Computed values

We ran RPBE//r²SCAN+rVV10 on the reaction Si2H6(g) + H* → SiH3* + SiH4(g) (exchange with a surface group; the molecule's Si atom gives one of its own H atoms to the leaving group, and takes the surface's) at a surface Si atom on H-terminated Si(111) (1.15 nm² cell) (remark: not checked against measurements) and found that its E_ads of the unreacted molecule (negative = bound) is 0.19 eV, its overall reaction energy, from separated reactants to separated products is -0.07 eV, its E(adsorbed products) − E(separated reactants), before desorption is 0.02 eV and its ΔE_des of the gaseous product is -0.09 eV.
When the reaction O-SiMe3* + SiCl4 → O-SiCl3* + SiMe3Cl (inhibitor's displacement; following O-H* + SiMe3(NMe2) → O-SiMe3* + HNMe2; the grafted Si is bonded to one O of the surface) on α-cristobalite SiO2(101) with 4.9 single silanols per nm² (1.63 nm² cell) is calculated with ωB97M-V//r²SCAN+rVV10 with a CCSD(T) cluster correction (remark: not checked against measurements), the E_ads of the unreacted molecule (negative = bound) is -0.49 eV, the overall reaction energy, from separated reactants to separated products is -0.18 eV, the E(adsorbed products) − E(separated reactants), before desorption is -0.65 eV and the ΔE_des of the gaseous product is 0.47 eV.